DFT results

MgO (magnesia) (space group #225), vacancy–titanium complex (V_Mg–Ti_Mg), charge 0, atom: Ti with 6 O at 1.89 to 2.12 Å, part of the defect by r2SCAN ΔSCF (remark: such values missed their lab check, which had only other elements) -> initial-state contribution to the Ti 2p core-level shift relative to substitutional Ti on the Mg site in charge state +2 -1.04 eV